First-principles data

PET-OMat-S (machine-learned potential) gives the neutral Hf vacancy (V_Hf) in m-hafnia (in the hafnium-rich limit, using a cell of 24 atoms) an E_form of 16.25 eV.
PET-OMat-S (machine-learned potential) gives the neutral B vacancy (V_B) (site 1 of 3) in yttrium tetraboride (YB4) [P4/mbm] (in the yttrium-rich limit, using a cell of 40 atoms) an E_form of 1.71 eV.
PBEsol predicts that neutral antisite Te on the Hg sublattice (Te_Hg) in HgZn2SeTe2 [P3m1] (vs. pure elements, 24 atoms/cell) has an E_form of 2.12 eV.
PET-OMat-S+D3(BJ) (machine-learned potential) predicts that the neutral In vacancy (V_In) in ScInAl2O6 [R3] (vs. pure elements, 40 atoms/cell) has an E_form of 7.29 eV.
LDA predicts that the neutral N vacancy (V_N) (site 8 of 8) in ZrGe2Si3N8 [Pm] (vs. pure elements, 42 atoms/cell) (remark: doubtful: it includes the strain energy of another functional's geometry) has an E_form of 3.15 eV.
PET-OMat-S (machine-learned potential) gives a neutral Si vacancy in Ge4Si [C2/m] (30-atom cell, Ge-rich) an E_form of 2.65 eV.
PBE predicts that neutral antisite Li on the In sublattice (Li_In) in orthorhombic lithium indium selenide (vs. pure elements, 32 atoms/cell) has an E_form of 1.93 eV.
MACE-MPA-0 (machine-learned potential) predicts that the neutral Al vacancy (V_Al) (site 1 of 3) in ordered ZnIn0.5Al1.5O4 [P1] (vs. pure elements, 28 atoms/cell) has an E_form of 11.17 eV.